Computed values

rVV10 predicts that MgSb4Te7 (space group P-3m1, no. 164) has a calculated ε(lowest unoccupied) − ε(highest occupied) of 0.081 eV. LDA gives Al6PAs5(010) (space group Cm, no. 8) (6.0 Å slab) (remark: doubtful: it includes the strain energy of another functional's geometry) a surface energy σ of 0.97 J m⁻². PBEsol predicts that substitutional Y on the Ca site (YCa) in perovskite RbCaH3 (1/8 substitution) (remark: doubtful) has a total spin magnetic moment of the cell of 0.333 μ_B and a highest spin magnetic moment among all atomic sites of 0.049 μ_B. r²SCAN gives a two-dimensional crystal of ZrSeTe (space group P6_3mc, no. 186) (5 ML) an ionisation energy of 5.00 eV. GAM predicts that Ti3ZnC2 MAX phase has an electronic density of states near the Fermi level (within about 0.4 eV) of 0.519 states/eV per atom. SevenNet-l3i5 (machine-learned potential) gives a neutral vacant Pd site (VPd) (12-fold site) in La2Pd5Ge2 (space group P4/mmm, no. 123) (36-atom simulation cell, with respect to the elemental phases) a formation energy of 1.13 eV. LDA gives BaCoGa6 (space group P4/mmm, no. 123) an electronic density of states near the Fermi level (within about 0.4 eV) of 0.515 states/eV per atom. revTPSS gives a neutral Ti-on-Ir antisite defect (TiIr) in TiIrSi (space group Pnma, no. 62) (periodic cell with 24 atoms) (remark: doubtful: the average over energy may be far from the value at the Fermi level itself, and can even change the other way) an electronic density of states near the Fermi level (within about 0.4 eV) of 0.637 states/eV per atom. HSE06 predicts that In5Sb2PS3 (space group Pmm2, no. 25) has a ΔEf of -0.38 eV per atom. HSE06 gives BaZnSe2 (space group P4_2/m, no. 84) a ΔEf of -1.48 eV per atom. HSE06 gives NaCa3Bi2H(100) (space group Immm, no. 71) (9.2 Å slab) an E_vac − E_CBM of 2.48 eV. r²SCAN predicts that a neutral N interstitial in Ag6Cu (space group I4/mmm) (35-atom cell) has an electronic density of states near the Fermi level (within about 0.4 eV) of 0.269 states/eV per atom. LDA predicts that Ba2BiNbO6(010) (space group C2/m, no. 12) (12.0 Å slab) has an ionisation energy of 5.19 eV. r2SCAN+rVV10 gives Fe5Rh (space group C2/m, no. 12) a magnetic moment per atom of 2.46 μB/atom. TM predicts that substitutional Sc on the Zr site (ScZr) (next to 3 S and 3 Se) in a sheet of Zr2TiS3Se3 (1/6 substitution) (remark: doubtful: it includes the strain energy of another functional's geometry) has a substitution energy of 0.09 eV. HSE06 predicts that ordered LiTe0.5S1.5(001) (space group P2_1/c, no. 14) (7.7 Å slab) has an E_vac − E_CBM of 4.22 eV. HSE06 predicts that perovskite CaRuO3(001) (7.9 Å slab) (remark: doubtful: it includes the strain energy of another functional's geometry) has a surface energy σ of 1.28 J m⁻². r²SCAN gives a neutral vacant P site (VP) (site 2 of 2) in Al7P2As3Sb2 (space group R3m, no. 160) (56-atom simulation cell, with respect to the elemental phases) a formation energy of 3.94 eV. HSE06 gives the (010) surface of Ge5S2Se2Te (space group Cm) (7.8 Å film) an ionisation energy of 5.16 eV. r²SCAN predicts that Li2MgIn (space group Fm-3m) has a length of lattice vector a of 6.674 angstrom. HSE06 gives Sb substituting for S (next to 1 As and 3 Bi) in Bi3AsS6 (space group Cmc21) (1 in 24) a substitution energy of 1.55 eV. r2SCAN+SOC gives Hf2ZrTiN2(010) (space group Amm2, no. 38) (7.5 Å slab) (remark: doubtful: it includes the strain energy of another functional's geometry) a surface energy σ of 2.44 J m⁻². HISS predicts that Cd2HgSSe2 (space group P3m1) has a calculated width of the largest electronic gap close to EF of 1.251 eV and a calculated ε(lowest unoccupied) − ε(highest occupied) of 1.251 eV. PBEsol+DMFT gives MnIr4(110) (space group I4/m, no. 87) (8.5 Å slab) (remark: not the ground state) a largest long-lived d-shell local moment in the paramagnetic state of 3.268 μ_B and a largest equal-time local magnetic moment of any d shell of 3.513 μ_B.